Computed values

Within r²SCAN, from the Fermi surface, NbO$_2$ in No. 14 is found to have a mean plasma frequency of 2.53 eV.
Ta$_2$Ca$_3$Si in No. 129 was studied in r²SCAN, from the Fermi surface, where its mean plasma frequency equals 2.70 eV.
Pd$_5$Zr$_4$Sb$_5$ in No. 82 was studied in r²SCAN, from the Fermi surface, where its mean plasma frequency equals 1.91 eV.
Y2ThRu6 in C2/c was studied in r²SCAN, from the Fermi surface, where its mean plasma frequency equals 2.65 eV.
Within r²SCAN+rVV10, from the Fermi surface, Bi$_2$SnIn$_2$ in No. 12 is found to have a mean plasma frequency of 7.96 eV.
Sc$_3$P$_2$S in No. 194 was studied in r²SCAN, from the Fermi surface, where its mean plasma frequency equals 3.44 eV.
Within r²SCAN, from the Fermi surface, Zr$_4$O$_5$F in No. 111 is found to have a mean plasma frequency of 3.03 eV.
Within r²SCAN, from the Fermi surface, SnPbSbO$_6$ in No. 149 is found to have a mean plasma frequency of 2.65 eV.